r²SCAN+rVV10 gives α-Ga (111)/AlB2-type YSi$_{2}$ (10$\bar{1}$0) a work of separation W$_{sep}$ of 1.49 J m⁻², a closest atomic contact across the interface of 2.43 Å and a contact potential difference Φ(Ga) − Φ(YSi$_{2}$) of -0.22 eV. r²SCAN+rVV10 with HSE06 band edges predicts that tetragonal SrWO$_{4}$ (001) deposited on cubic FeS$_{2}$ (100) has a VBO (SrWO$_{4}$ − FeS$_{2}$) of -2.61 eV and a CBO (SrWO$_{4}$ − FeS$_{2}$) of 1.10 eV.